Task: estimate the DFT-r2SCAN result for a P vacancy near the interface of pseudomorphic In0.5Ga0.5P on GaAs(001) (0.7 Å into the In0.5Ga0.5P from interface 1, at a site bonded to 3 Ga + 1 In) (remark: one site in one model; the same calculation in HSE06 missed its lab check).
Answer: effective U for charge state +2 -0.31 eV and effective U for charge state +1 1.03 eV

Q: What does DFT-r2SCAN give for H interstitial near the a-Al2O3/β-Ga2O3(-201) interface (within amorphous Al2O3, 4.7 Å off interface 1, attached to 1 O in charge state q = +1, to 2 Al in charge state q = -1) (remark: one site in one model; its depth differs with its charge; the same calculation in HSE06 missed its lab check)?
A: The effective U for charge state 0 is -3.06 eV.